{"compound": "MnFeRuGa", "space_group": "Cm", "method": "r²SCAN", "second-order elastic constant C46 [GPa]": -36.0}
{"compound": "trigonal KLiSbBr6", "space_group": "No. 149", "method": "HSE", "calculated E_g (direct) [eV]": 0.81, "calculated band gap in the presence of spin-orbit coupling [eV]": 0.64}